- monoclinic Nb₅Fe (space group C2/m): PBEsol mean distance from the Nb site to its first shell of neighbours 2.920 Å
- monoclinic HgPb₂SnS₄ (space group C2/m): PBEsol (remark: without LO-TO splitting) highest zone-center phonon frequency 234 cm-1
- orthorhombic BiMoN₃ (space group Ama2), uniaxially strained by +2% along [100], zero transverse strain: PBEsol mean electron effective mass 0.37 m_e
- Sr4ZnCdSi4O2S12 (space group P-4), +2% uniaxial strain along [100]: r2SCAN+D3(BJ)-ATM mean electron effective mass 0.40 m_e
- orthorhombic Al₂Se₃ (aluminum selenide) (space group Pna2₁): r2SCAN longest distance from Se to its first shell of neighbours 3.245 Å
- tetragonal TaSbRh₆ (space group P4/mmm), uniaxial [110] strain of -3.6%: r2SCAN mean transverse strain 0.982 %
- LiSmAu2P2 (space group P-3m1): PBEsol volume 18 Å³/atom
- NiPd3InBi (space group P3m1): OFR2 volume 17 Å³/atom
- monoclinic AuAl₂S₃I (space group Cm): HSE06 mean electron effective mass 0.23 m_e
- monoclinic Mg₂Ge₂Sb₃P (space group C2): MACE-MPA-0 (machine-learned potential) lowest optical phonon at the zone centre (negative if imaginary) 49.69 cm⁻¹
- tetragonal Cs₄RbAuO₂Se (space group P4/mmm): PBEsol shear modulus (Hill average) 8.67 GPa, Young's modulus (Hill average) 22.99 GPa, elastic constant C11 38.80 GPa, elastic constant C12 8.78 GPa, elastic constant C13 12.89 GPa
- A15 Ti3Ir (space group Pm-3n): RPA@PBEsol (remark: doubtful: it includes the strain energy of another functional's geometry) formation energy -0.5 eV/atom
- CSe2 (space group Cmce), at 0.5 GPa: r2SCAN+D3(BJ) volume 27 Å³/atom
- rhombohedral Sc₂Rh₄ZnGe (space group R3̄m): PET-OMat-S (machine-learned potential) (remark: without LO-TO splitting) highest zone-center phonon frequency 256 cm-1
- monoclinic Sn₃Si₃C₄Ge₂ (space group Cm), (001) biaxial strain, ε∥ = +1.6%, ε⊥ = 0: r2SCAN density of states within about 0.4 eV of the Fermi level 0.111 states/eV per atom, energy relative to the unstrained cell 6.438 meV/atom, mean in-plane stress, positive in tension 3.923 GPa
- Ti5Co3 (space group P4/mmm), at 6 GPa: PBEsol density of states within about 0.2 eV of the Fermi level 0.865 states/eV per atom, spin polarisation near the Fermi level 0.50 %, largest spin moment on one atom 0.332 μB